Calculated properties

OH(ads) → H(ads) + O(ads) on Mo(110) with 10.7 O atoms per nm² preadsorbed (cell cross-section 1.12 nm^2) was studied in harmonic transition-state theory on rev-vdW-DF2 (remark: this method missed its lab check on clean surfaces' barriers; the layer rearranges into a lower form than its reference; the layer has a lower arrangement that the search missed), where its log10 of the backward rate constant in s⁻¹ (300 °C, per site at unit coverages) equals -1.6.